We ran HSE06 (partly with r²SCAN force constants) + T-matrix on the point defect Zr_Ga in GaN (charge +1) (remark: not checked against measurements; the defect's scattering is probably a little low; a charged defect's resonance can depend on the cell's size; from a small supercell, whose images affect the defect strongly) and found that its lowest resonant phonon-scattering frequency (sharp or broad, from the scattering phase shifts) is 3.8 THz.
We ran HSE06 (partly with r²SCAN force constants) + T-matrix on the point defect Pd_C in C in Fd-3m (charge -1, 3 unpaired electrons) (remark: not checked against measurements; leaves out scattering by the defect's spin or reorientation; from a small supercell, whose images affect the defect strongly) and found that its lowest resonant phonon-scattering frequency (sharp or broad, from the scattering phase shifts) is 5.6 THz.
We ran HSE06 (partly with r²SCAN force constants) + T-matrix on the point defect Ir_Al in α-Al₂O₃ (neutral) (remark: not checked against measurements) and found that its lowest resonant phonon-scattering frequency (sharp or broad, from the scattering phase shifts) is 4.8 THz.
We ran PBEsol (partly with r²SCAN force constants) + T-matrix on the point defect B_Al in AlN (neutral) (remark: not checked against measurements) and found that its lowest resonant phonon-scattering frequency (sharp or broad, from the scattering phase shifts) is 9.1 THz.
We ran r²SCAN + T-matrix on the point defect Ir_C in 4H-SiC (4H polytype, quasi-cubic (k) C site, charge +1) (remark: not checked against measurements; the defect's scattering is probably a little low; a charged defect's resonance can depend on the cell's size) and found that its lowest resonant phonon-scattering frequency (sharp or broad, from the scattering phase shifts) is 2.3 THz.
We ran HSE06 (partly with r²SCAN force constants) + T-matrix on Cu on B's site in c-BP (charge -2) (remark: not checked against measurements; from a small supercell, whose images affect the defect strongly) and found that its lowest resonant phonon-scattering frequency (sharp or broad, from the scattering phase shifts) is 4.5 THz.
When the point defect O_N in InN (charge +1) is calculated with HSE06 (partly with r²SCAN force constants) + T-matrix (remark: not checked against measurements; the defect's scattering is probably a little low; a charged defect's resonance can depend on the cell's size), the lowest resonant phonon-scattering frequency (sharp or broad, from the scattering phase shifts) is 5.7 THz.
When the point defect Mo_Si in Si (charge -1, 1 unpaired electron) is calculated with r²SCAN + T-matrix (remark: not checked against measurements; leaves out scattering by the defect's spin or reorientation; sensitive to a small gap between the defect's levels), the lowest resonant phonon-scattering frequency (sharp or broad, from the scattering phase shifts) is 2.6 THz.
When the point defect Ni_In in c-In₂O₃ (S6-symmetric In site, charge +1) is calculated with PBEsol (partly with r²SCAN force constants) + T-matrix (remark: not checked against measurements; the defect's scattering is probably a little low; a charged defect's resonance can depend on the cell's size; the change in the bonds probably reaches beyond the atoms calculated), the lowest resonant phonon-scattering frequency (sharp or broad, from the scattering phase shifts) is 4.6 THz.
When interstitial Mo in zinc-blende GaAs in F-43m (neutral) is calculated with HSE06 (partly with r²SCAN force constants) + T-matrix (remark: not checked against measurements; from a small supercell, whose images affect the defect strongly), the lowest resonant phonon-scattering frequency (sharp or broad, from the scattering phase shifts) is 3.7 THz.
When the point defect Na_Hf in monoclinic HfO₂ (charge -3) is calculated with PBEsol (partly with r²SCAN force constants) + T-matrix (remark: not checked against measurements; the defect's scattering is probably a little low; a charged defect's resonance can depend on the cell's size; the host's anharmonic force constants fit less well than usual), the lowest resonant phonon-scattering frequency (sharp or broad, from the scattering phase shifts) is 4.3 THz.
When V_O in m-ZrO₂ (threefold O site, charge +2) is calculated with HSE06 (partly with r²SCAN force constants) + T-matrix (remark: not checked against measurements; the defect's scattering is probably a little low; a charged defect's resonance can depend on the cell's size; the host's anharmonic force constants fit less well than usual; a lower structure may have been missed; this charge state may not be the stable one), the lowest resonant phonon-scattering frequency (sharp or broad, from the scattering phase shifts) is 6.7 THz.